{"formula": "CoFe", "sg": "#221", "case": "under (110)[1-11] shear, all other stress components relaxed", "xc": "r²SCAN", "remark": "the same calculation in PBEsol missed its lab check", "theoretical strength in shear τth (first local maximum of the Cauchy stress) [GPa]": 13.5}
{"formula": "WC", "sg": "#187", "case": "WC-type, (10-11)[-12-10] shear, other stress components relaxed", "xc": "PBEsol", "remark": "the same calculation in r2SCAN missed its lab check", "theoretical strength in shear τth (first local maximum of the Cauchy stress) [GPa]": 38.7}
{"formula": "AlAs", "sg": "#216", "case": "(111)[11-2] shear with a fixed superimposed hydrostatic pressure of 4 GPa, other stresses relaxed to their hydrostatic values, stress and strain in excess of the hydrostatic preload", "xc": "PBEsol", "remark": "not checked against measurements", "theoretical strength in shear τth (first local maximum of the Cauchy stress) [GPa]": 3.97, "γ_eng at τ_peak [%]": 28}
{"formula": "NbAl3", "sg": "#139", "case": "D0₂₂, ideal shear in the (110)[1-10] system, relaxed (other stresses zero)", "xc": "RPBE", "remark": "the same calculation in r2SCAN missed its lab check; in r2SCAN an instability sets in before the peak", "theoretical strength in shear τth (first local maximum of the Cauchy stress) [GPa]": 10.8}
{"formula": "InP", "sg": "#216", "case": "ordered Mg-for-In substitution (1 per 8 In sites), charge-neutral In7MgP8 cell with F-43m symmetry, sheared on the (111) plane in the [11-2] direction, remaining stresses relaxed to zero", "xc": "r²SCAN", "remark": "not checked against measurements; earlier instabilities weren't tested", "theoretical strength in shear τth (first local maximum of the Cauchy stress) [GPa]": 3.97, "γ_eng at τ_peak [%]": 38.5, "solute-induced relative change in the ideal shear strength (ISS) of the host [%]": -16.5}
{"formula": "InAs", "sg": "F-43m", "case": "in shear on (111) along [-1-12], other stresses relaxed", "xc": "RPBE", "remark": "the same calculation in r2SCAN missed its lab check", "theoretical strength in shear τth (first local maximum of the Cauchy stress) [GPa]": 5.47}
{"formula": "MgAl2O4", "sg": "#227", "case": "spinel, (111)[11-2] shear, all other stress components relaxed", "xc": "HSE06 on r²SCAN geometries", "remark": "the same calculation in r2SCAN missed its lab check; in r2SCAN an instability sets in before the peak", "ideal shear strength (estimated at the r2SCAN peak strain) [GPa]": 24.6}
{"formula": "NbSi2", "sg": "#180", "case": "C40 phase, pure shear stress on the (11-20) plane in the [0001] direction", "xc": "PBEsol", "remark": "the same calculation in r2SCAN missed its lab check; in r2SCAN an instability sets in before the peak", "theoretical strength in shear τth (first local maximum of the Cauchy stress) [GPa]": 22.4}
{"formula": "Ag", "sg": "#225", "case": "under (111)[-1-12] shear, all other stress components relaxed", "xc": "PBEsol", "remark": "the same calculation in r2SCAN missed its lab check; in r2SCAN an instability sets in before the peak", "theoretical strength in shear τth (first local maximum of the Cauchy stress) [GPa]": 5.51}
{"formula": "WS2", "sg": "#194", "case": "2H, relaxed (pure) shear in the (0001)[2-1-10] system", "xc": "rev-vdW-DF2", "remark": "the same calculation in r2SCAN+rVV10 missed its lab check", "theoretical strength in shear τth (first local maximum of the Cauchy stress) [GPa]": 0.69}
{"formula": "TiAl3", "sg": "#139", "case": "D0₂₂, ideal shear in the (001)[010] system, relaxed (other stresses zero)", "xc": "RPBE", "remark": "the same calculation in r2SCAN missed its lab check", "theoretical strength in shear τth (first local maximum of the Cauchy stress) [GPa]": 14.1}
{"formula": "GaSb", "sg": "#216", "case": "under (111)[11-2] shear, all other stress components relaxed", "xc": "r²SCAN", "remark": "this method missed its lab check", "theoretical strength in shear τth (first local maximum of the Cauchy stress) [GPa]": 4.08, "ratio of ideal shear strength to shear modulus": 0.143}
{"formula": "VSi2", "sg": "#180", "case": "C40 phase, pure shear stress on the (0001) plane in the [01-10] direction", "xc": "PBEsol", "remark": "the same calculation in r2SCAN missed its lab check", "theoretical strength in shear τth (first local maximum of the Cauchy stress) [GPa]": 23.4}
{"formula": "Ge", "sg": "Fd-3m", "case": "ordered alloy with B on 1 of 16 Ge sites, neutral Ge15B cell of symmetry F-43m, in shear on (111) along [11-2], other stresses relaxed", "xc": "PBEsol", "remark": "not checked against measurements; earlier instabilities weren't tested", "theoretical strength in shear τth (first local maximum of the Cauchy stress) [GPa]": 5.27, "γ_eng at τ_peak [%]": 21, "solute-induced relative change in the ideal shear strength (ISS) of the host [%]": 11.4}
{"formula": "RuSi", "sg": "#221", "case": "under (001)[100] shear, all other stress components relaxed", "xc": "r²SCAN", "remark": "this method missed its lab check; in r2SCAN an instability sets in before the peak", "theoretical strength in shear τth (first local maximum of the Cauchy stress) [GPa]": 25.0, "ratio of ideal shear strength to shear modulus": 0.333}